DFT results

compound, space group, functional, result
SrCuP2O7, P2_1/c, r2SCAN shifted to the HSE06 gap, refractive index in the long-wavelength limit 1.65; ε∞ 2.71; 589 nm refractive index 1.66; optical anisotropy Δn in the long-wavelength limit 0.047; Δn at 589 nm 0.054; Abbe value 56
BaCmF5, C2/c, r2SCAN shifted to the HSE06 gap, refractive index in the long-wavelength limit 1.57; ε∞ 2.46; 589 nm refractive index 1.58; optical anisotropy Δn in the long-wavelength limit 0.016; Δn at 589 nm 0.016; Abbe value 98
struvite-type TlMgPO4·6H2O, -, r2SCAN+rVV10 shifted to the HSE06 gap, refractive index in the long-wavelength limit 1.60; ε∞ 2.56; 589 nm refractive index 1.62; optical anisotropy Δn in the long-wavelength limit 0.006; Δn at 589 nm 0.006; Abbe value 51
rubidium thallium indium bromide Rb2Tl3InBr6, C2/m, r2SCAN+rVV10 shifted to the HSE06 gap, refractive index in the long-wavelength limit 2.02; ε∞ 4.06; 589 nm refractive index 2.12; optical anisotropy Δn in the long-wavelength limit 0.004; Δn at 589 nm 0.007; Abbe value 12
Pb3As2Te2S4, R-3m, r2SCAN shifted to the HSE06 gap with spin–orbit coupling, refractive index in the long-wavelength limit 4.84; ε∞ 23.4; 589 nm refractive index 5.75; optical anisotropy Δn in the long-wavelength limit 0.303; Δn at 589 nm 0.267; optical absorption edge at 1 μm⁻¹ (direct transitions only) 0.64 eV
Ir(HF2)F4, C2/m, r2SCAN+rVV10 shifted to the HSE06 gap, refractive index in the long-wavelength limit 1.76; ε∞ 3.08; 589 nm refractive index 1.75; optical anisotropy Δn in the long-wavelength limit 0.250; Δn at 589 nm 0.295; optical absorption edge at 1 μm⁻¹ (direct transitions only) 1.94 eV
francium copper nickel fluoride Fr2Cu3NiF10, P-1, r2SCAN+U shifted to the HSE06 gap, refractive index in the long-wavelength limit 1.55; ε∞ 2.41; 589 nm refractive index 1.57; optical anisotropy Δn in the long-wavelength limit 0.044; Δn at 589 nm 0.052; Abbe value 51
lithium lead cerium chloride Li2PbCeCl8, P-1, r2SCAN+rVV10 shifted to the HSE06 gap, refractive index in the long-wavelength limit 1.89; ε∞ 3.55; 589 nm refractive index 2.01; optical anisotropy Δn in the long-wavelength limit 0.130; Δn at 589 nm 0.236; optical absorption edge at 1 μm⁻¹ (direct transitions only) 2.39 eV